Computed values

| Compound | Symmetry | System | Functional | Remark | γ_surf [J/m^2] |
|---|---|---|---|---|---|
| WMo2Si6 | Fmmm | (001) surface, 13.6 Å film | SG4 | doubtful: it includes the strain energy of another functional's geometry | 2.56 |
| Cs2SeF4Cl2 (101) | I4/m, No. 87 | 11.6 Å thick | DFT (PBEsol) | - | 0.08 |
| Pb3Sn2SeTe4 (100) | I4/mmm, No. 139 | 4.5 Å thick | r2SCAN+SOC | doubtful: it includes the strain energy of another functional's geometry | 0.17 |
| RbCuC2 (110) | P4/mmm, No. 123 | 12.6 Å thick | PET-OMat-S (machine-learned potential) | - | 0.12 |
| vanadium(III) oxyfluoride (VOF) | Pnma, No. 62 | (100) face, 10.5 Å thick | r2SCAN meta-GGA | - | 0.85 |
| TaMoSi (010) | Ima2, No. 46 | 12.0 Å thick | DFT (PBEsol) | - | 3.16 |
| LaSc2In3 (101) | P4/mmm, No. 123 | 10.3 Å thick | optB88-vdW | doubtful: it includes the strain energy of another functional's geometry | 1.16 |
| Ir2RhAl8 (001) | Immm, No. 71 | 11.4 Å thick | r2SCAN meta-GGA | - | 1.81 |